DFT results

formula & space group & system & method & remark & result \\
\hline
monoclinic HfO2 & P21/c & W on Hf's site next to interstitial H, charge +1, spin 1, about C1 symmetry, nucleus: Hf with 7 O at 2.04 to 2.25 Å, 3.36 Å from the atom with the most spin, the higher in isotropic coupling's size of 2 such & HSE06 hybrid DFT & hardly checked against measurements for such a metal; the isotropic part lacks core polarization & isotropic hyperfine coupling constant of ¹⁷⁷Hf 9.45 MHz; ¹⁷⁷Hf anisotropic hyperfine parameter b (A∥ = a + 2b) 0.34 MHz \\
4H-carborundum & - & N–vacancy defect pair ($\mathrm{N_{C}}$–$\mathrm{V_{Si}}$), on the hexagonal site of C and the quasi-cubic site of Si, net spin 2 μB at charge -1 and 1 μB at charge -2 & DD-r2SCAN & such values missed their lab check & vertical emission energy for radiative electron capture at charge state -1 0.69 eV; vertical photoionisation energy for electron release from charge state -2 1.38 eV; photon energy of vertical emission on hole capture at charge -2, if radiative 2.12 eV; vertical absorption energy for exciting a valence band electron to the defect at charge -1 2.82 eV \\
4-atom gold cluster supported on monolayer PtSe$_{2}$ in the 1T phase & - & unreacted with the surface & HSE06+D3(BJ)//r2SCAN+rVV10 & the same calculation in r2SCAN+rVV10 missed its lab check & energy of the non-flat (heaped or upright) geometry referenced to the flat-lying geometry -0.34 eV \\
an extra Cl atom in amorphous Ta50Si20N30 & - & in one cell, at the highest saddle of the easiest endless path, with nearby atoms Si 2.26, Ta 2.39, Ta 2.45, Si 2.46, Ta 2.47, Ta 2.65 Å away, without zero-point energy & r2SCAN meta-GGA & not checked against measurements; a site's energy may be too low, if the glass itself settled; a most stable site has a host atom moved to another place, and a lower one may have been missed; a lower path may have been missed; for H in metallic glasses such barriers are mostly above the measured ones; a learned potential made the glass & diffusivity activation energy (E$_{a}$) 4.81 eV \\
initially bare Al(100), after adsorbing 9.4 Br per nm² & - & removal of one surface atom as AlBr3(g), 1.27 nm² cell & rev-vdW-DF2//r2SCAN+rVV10 & not checked against measurements; a rebuilt layer, which a real surface needn't reach; an upper bound & removal energy of the most easily removed site found, with surface species providing any ligands 1.02 eV \\
HfZrO4 & Pc & N on O's site next to W on Hf's site, polar orthorhombic phase, Hf and Zr in alternate (001) planes, charge +3, on the O site with 2 Hf at 2.04 to 2.13 Å and 1 Zr at 2.17 Å, atom: O with 1 N at 1.47 Å, 1 Hf at 2.20 Å, 1 W at 2.22 Å and 1 Zr at 2.41 Å, 1.5 Å from the defect & r2SCAN ΔSCF & such values missed their lab check & O 1s core-level shift relative to the same site in the perfect crystal 3.03 eV; O 1s core-level binding energy shift relative to the average over O sites in the perfect crystal 2.81 eV; O 1s BE shift due to initial-state effects, relative to the same lattice site in the pristine bulk 3.18 eV; final-state relaxation contribution to the O 1s BE shift from the perfect-lattice value at the same site -0.15 eV \\
a bilayer of ZrSSe (Se-Zr-S from the bottom) on SnS2 in AbC CbA stacking & - & sites lettered from the bottom, anions in capitals, strained to a common lattice & optB86b-vdW & not checked against measurements & electrostatic potential jump from the vacuum below to the vacuum above -61.9 mV \\
gas-phase dissociative electron attachment e⁻ + YEt2(OH) → YEt2⁻ (rearranged) + OH & - & - & ωB97M-V//ωB97X-D3(BJ) & not checked against measurements & thermodynamic threshold (T = 0 K) 4.81 eV \\
the reaction Al(CH3CH(CH2)CH3)3* → Al(CH3CH(CH2)CH3)2* + CH3CH(CH2)CH3* on Al/Ni-terminated NiAl(110) precovered with 1.8 CH2CHCH2 per nm² & - & 1.64 nm² cell & RPBE//rev-vdW-DF2 & the barrier may be too high, as the path starts above the reactants' lowest state; the saddle has no imaginary mode on a rigid slab; the layer rearranges into a higher form than its reference, and a lower one may exist; the reactant is unbound in this method, so this means little & E$_{a}$ from the adsorbed reactant 0.67 eV \\
pristine MgO(100) & - & C atom (bonded to H, O and 2 C; one of 4 alike) of intact adsorbed Ti(OiPr)4, coverage 0.57 per nm² & HSE06 ΔSCF on r2SCAN+rVV10 geometries & not checked against measurements & core-level C 1s binding-energy shift (relative to C bonded to H, O and 2 C in gaseous Ti(OiPr)4) -1.00 eV \\
SiO$_{2}$(101) (α-cristobalite, 4.9 single silanols/nm²) & - & band of the Si-O stretch of OH bonded to Si (mixed with the bend of CH bonded to two C and Hf; the lower in wavenumber of 2 such; 2 modes per cell) at the reacting site after the step O-H* + HfCp(NMe2)3 → O-Hf(C5H5)(NMe2)2* + HNMe2, 1.6 nm² cell & rev-vdW-DF2 & the product may have lower forms & average bond length for the stretching mode 1.643 Å \\
reaction Ti(N(CH3)2)2Cl2* + H* → Ti(N(CH3)2)Cl2* + HN(CH3)2* on Al-terminated γ-TiAl(110) precovered with 6.6 H per nm² & - & 1.37 nm² cell & RPBE//rev-vdW-DF2 & the layer rearranges into a lower form than its reference; the layer has a lower arrangement that the search missed; the barrier may be too low, as DFT didn't follow the whole path; DFT didn't follow the whole path & activation barrier from reactants adsorbed at infinite separation 1.75 eV \\